Computed values

Task: estimate the HSE06 on r2SCAN geometries result for a Ga atom (bonded to 5 O at 1.90 to 2.02 Å) in a-InGaZnO (In:Ga:Zn = 3:1:2) (non-defective cell, melt-quench realization 2) (remark: such values missed their lab check; a learned potential made the glass).
Answer: ⁷¹Ga quadrupolar coupling constant C_Q 12.8 MHz

Q: What does HSE06 on r2SCAN geometries give for a Ga atom (bonded to 5 O and 1 H; to 5 O without the defect; 1.86 Å from the defect) at interstitial H (charge -1; as H on metal; nearest metals Zn at 1.7 Å, Ga at 1.9 Å, Ga at 2.5 Å, Ga at 2.8 Å and Zn at 3.1 Å) in a-InGaZnO (In:Ga:Zn = 1:2:1) (remark: such values missed their lab check; a learned potential made the glass; usually not the lowest form at this charge; includes a lasting rearrangement of the glass)?
A: The ⁷¹Ga quadrupolar coupling constant C_Q is -17.7 MHz.

Task: estimate the LAK on r2SCAN geometries result for a Ga atom (with a share of the trapped electrons; neighbours O at 1.86, 1.89 and 1.91 Å; nearest metal Ga at 2.57 Å; 1.57 Å from the defect) at an O vacancy (charge 0; the missing O was bonded to 2 Ga and 1 Zn; nearest metals Ga at 1.4 Å, Ga at 1.6 Å, Zn at 2.2 Å, Ga at 3.3 Å and In at 3.3 Å) in underdense amorphous InGaZnO4 of density 5.24 g/cm³ (remark: such values missed their lab check; a learned potential made the glass; the sign means little, as η is near 1).
Answer: ⁷¹Ga quadrupolar coupling constant C_Q -19.2 MHz and quadrupolar asymmetry parameter ηQ 0.87

Task: estimate the r2SCAN result for a Ga atom (bonded to 5 O at 1.90 to 2.01 Å) in amorphous Ga2O3 (defect-free, quenched sample 3) (remark: such values missed their lab check; a learned potential made the glass; the sign means little, as η is near 1).
Answer: ⁷¹Ga quadrupolar coupling constant C_Q -15.7 MHz and quadrupolar asymmetry parameter ηQ 0.97

Task: estimate the HSE06 on r2SCAN geometries result for a Ga atom (bonded to 4 O at 1.81 to 1.94 Å) in amorphous Ga-Zn oxide (Ga:Zn = 1:2) (defect-free, quenched sample 1) (remark: such values missed their lab check; a learned potential made the glass).
Answer: ⁷¹Ga quadrupolar coupling constant C_Q -20.1 MHz

Task: estimate the LAK on r2SCAN geometries result for a Ga atom (bonded to 5 O; 3.53 Å from the defect) at an O vacancy holding one H (charge +1; as H on metal; the missing O was bonded to 2 In and 2 Ga; nearest metals In at 2.0 Å, Ga at 2.3 Å, In at 2.3 Å, Ga at 2.4 Å and In at 2.9 Å) in a-InGaZnO (In:Ga:Zn = 3:2:1) (remark: such values missed their lab check; a learned potential made the glass).
Answer: ⁷¹Ga quadrupolar coupling constant C_Q 20.0 MHz

Task: estimate the HSE06 on r2SCAN geometries result for a Ga atom (bonded to 5 O; 3.78 Å from the defect) at an O vacancy (charge 0; the missing O was bonded to 3 Ga; nearest metals Ga at 1.6 Å, Ga at 1.6 Å, Ga at 2.3 Å, Ga at 3.3 Å and Ga at 3.7 Å) in amorphous ternary oxide containing gallium and zinc in a mole ratio of 5 to 1 (remark: such values missed their lab check; a learned potential made the glass).
Answer: ⁷¹Ga quadrupolar coupling constant C_Q -14.6 MHz

Task: estimate the HSE06 on r2SCAN geometries result for a Ga atom (bonded to 5 O at 1.84 to 2.20 Å) in amorphous ternary oxide containing indium and gallium in a mole ratio of 1 to 1 (non-defective cell, melt-quench realization 3) (remark: such values missed their lab check; a learned potential made the glass).
Answer: ⁷¹Ga quadrupolar coupling constant C_Q -19.4 MHz

Task: estimate the HSE06 on r2SCAN geometries result for a Ga atom (bonded to 4 O; 3.82 Å from the defect) at an O vacancy (charge +2; the missing O was bonded to 3 In and 1 Ga; nearest metals In at 2.2 Å, In at 2.3 Å, In at 2.4 Å, Ga at 2.4 Å and In at 3.1 Å) in a-InGaZnO (In:Ga:Zn = 4:1:1) (remark: such values missed their lab check; a learned potential made the glass; the sign means little, as η is near 1).
Answer: ⁷¹Ga quadrupolar coupling constant C_Q -22.6 MHz

Task: estimate the HSE06 on r2SCAN geometries result for a Ga atom (bonded to 4 O; 3.73 Å from the defect) at interstitial H (charge -1; as H on metal; nearest metals In at 1.8 Å, Ga at 2.7 Å, In at 2.9 Å, Ga at 3.3 Å and Ga at 3.7 Å) in a-InGaZnO (In:Ga:Zn = 2:2:1) (remark: such values missed their lab check; a learned potential made the glass; usually not the lowest form at this charge; includes a lasting rearrangement of the glass).
Answer: ⁷¹Ga quadrupolar coupling constant C_Q 9.3 MHz

Task: estimate the r2SCAN with semicore states result for a Ga atom (bonded to 5 O at 1.84 to 2.09 Å) in a-InGaZnO (In:Ga:Zn = 2:1:2) (non-defective cell, melt-quench realization 4) (remark: such values missed their lab check; a learned potential made the glass).
Answer: ⁷¹Ga quadrupolar coupling constant C_Q -22.0 MHz

Q: What does r2SCAN give for a Ga atom (bonded to 4 O; 2.49 Å from the defect) at interstitial H (charge -1; as a hydroxyl; nearest metals Ga at 2.5 Å, Zn at 2.7 Å, In at 2.8 Å, Ga at 3.4 Å and Zn at 3.6 Å) in a-InGaZnO (In:Ga:Zn = 1:1:4) (remark: such values missed their lab check; a learned potential made the glass; metals trap two of the electrons, and in HSE06 such forms are almost never as stable as charge +1; includes a lasting rearrangement of the glass)?
A: The ⁷¹Ga quadrupolar coupling constant C_Q is 25.1 MHz and the quadrupolar asymmetry parameter ηQ is 0.69.

Q: What does r2SCAN with semicore states give for a Ga atom (bonded to 5 O at 1.89 to 2.05 Å) in amorphous In-Ga-Zn oxide (In:Ga:Zn = 1:3:6) (defect-free, quenched sample 1) (remark: such values missed their lab check; a learned potential made the glass)?
A: The ⁷¹Ga quadrupolar coupling constant C_Q is 9.5 MHz.

Q: What does LAK on r2SCAN geometries give for a Ga atom (neighbours O at 1.83, 1.88 and 1.89 Å; H at 1.58 Å; nearest metal Ga at 2.99 Å; 1.58 Å from the defect) at an O vacancy holding two H (charge 0; as two H on metals; the missing O was bonded to 2 Ga and 1 Zn; nearest metals Ga at 1.7 Å, Zn at 2.0 Å, Ga at 2.0 Å, Ga at 3.1 Å and In at 3.4 Å) in a-InGaZnO (In:Ga:Zn = 1:3:2) (remark: such values missed their lab check; a learned potential made the glass)?
A: The ⁷¹Ga quadrupolar coupling constant C_Q is 19.5 MHz and the quadrupolar asymmetry parameter ηQ is 0.82.

Q: What does HSE06 on r2SCAN geometries give for a Ga atom (bonded to 4 O; 3.40 Å from the defect) (the lower in coupling of 2 such) at an O vacancy holding two H (charge 0; as two H on metals; the missing O was bonded to 3 Ga; nearest metals Ga at 1.9 Å, Ga at 2.0 Å, Ga at 2.4 Å, Ga at 3.3 Å and Ga at 3.4 Å) in amorphous ternary oxide containing gallium and zinc in a mole ratio of 2 to 1 (remark: such values missed their lab check; a learned potential made the glass; the sign means little, as η is near 1)?
A: The ⁷¹Ga quadrupolar coupling constant C_Q is 8.9 MHz.

Q: What does LAK on r2SCAN geometries give for a Ga atom (neighbours O at 1.83, 1.85, 1.94 and 2.15 Å; H at 1.67 Å; nearest metal Ga at 2.90 Å; 1.64 Å from the defect) at an O vacancy holding two H (charge 0; as two H on metals; the missing O was bonded to 4 Ga; nearest metals Ga at 1.6 Å, Ga at 2.1 Å, Ga at 2.3 Å, Ga at 2.3 Å and Ga at 3.2 Å) in amorphous ternary oxide containing indium and gallium in a mole ratio of 1 to 2 (remark: such values missed their lab check; a learned potential made the glass)?
A: The ⁷¹Ga quadrupolar coupling constant C_Q is -23.7 MHz and the quadrupolar asymmetry parameter ηQ is 0.35.